First-principles data

Calculations on K1 S2 Se2 Si1 Y1 (space group P2<sub>1</sub>) with DFT (PBEsol) yield a calculated lowest direct band-gap energy E<sub>dir</sub> of 2.328 eV.

Calculations on Al2 Cd2 Se3 Te2 (space group P-3m1) (-3% isotropic strain within the (0001) plane) with HSE06+D3 yield a calculated lowest direct band-gap energy E<sub>dir</sub> of 1.772 eV, a ΔE vs. the undeformed cell of 16.71 meV per atom and a mean in-plane stress σ<sub>∥</sub> (positive = tensile) of -3.288 GPa.

Calculations on Cd3 Hg1 Se4 (space group R3m) (at the lattice parameters of Cd<sub>3</sub>HgS<sub>4</sub>) with HSE06 hybrid DFT yield a calculated lowest direct band-gap energy E<sub>dir</sub> of 1.190 eV.

With HSE06 hybrid DFT, we obtain for Ag3 Cl1 I2 (space group Imm2) a calculated lowest direct band-gap energy E<sub>dir</sub> of 2.397 eV.

With TPSS, we obtain for CaPdCl6 (space group R-3m) a calculated lowest direct band-gap energy E<sub>dir</sub> of 1.122 eV.

With HSE06+D3, we obtain for F2 H3 N1 O1 S1 Si1 (space group P-1) (at a pressure of 0.5 GPa) a calculated lowest direct band-gap energy E<sub>dir</sub> of 7.310 eV.

With HSE06 hybrid DFT, we obtain for Cs2N3Cl (space group P4/mbm) a calculated lowest direct band-gap energy E<sub>dir</sub> of 5.251 eV.

With r²SCAN0, we obtain for S1 Sb3 Sc1 Se4 Te1 (space group Pm) (at a pressure of 4.5 GPa) a calculated lowest direct band-gap energy E<sub>dir</sub> of 1.384 eV.

Calculations on Hg1 Mg3 N2 O1 (space group P4/mmm) with HSE06 hybrid DFT yield a calculated lowest direct band-gap energy E<sub>dir</sub> of 0.315 eV, a Hill-averaged shear modulus G<sub>H</sub> of 67.55 GPa, a VRH Young's modulus of 172.4 GPa, an elastic constant C<sub>11</sub> of 272.4 GPa, an elastic constant C<sub>12</sub> of 15.04 GPa and an elastic constant C<sub>13</sub> of 65.95 GPa.

With evGW0@PBEsol, we obtain for As1 Ba1 O6 Sb1 (space group P-31m) a calculated lowest direct band-gap energy E<sub>dir</sub> of 5.494 eV.

Calculations on C3H9ClSi (space group P21/m) (at 4 GPa) with DFT-LDA yield a calculated lowest direct band-gap energy E<sub>dir</sub> of 6.240 eV.

Calculations on C3 Se2 (space group Cmce) (at the lattice parameters of C<sub>3</sub>S<sub>2</sub>) with HSE06+D3(BJ) yield a calculated lowest direct band-gap energy E<sub>dir</sub> of 1.837 eV.